At the GGA-PBE level, monoclinic lithium manganese(III) oxide (space group C2/m) shows a net magnetic moment of 0.00 μB/atom.

According to r²SCAN, TiCrAl$_6$ (space group P4/mmm) has a largest atomic moment of 2.70 μB, a magnetisation of 0.22 T, a size of the spin polarisation at Fermi level of 29 % and a lead of parallel spins over the best other order of 3.6 meV per magnetic atom.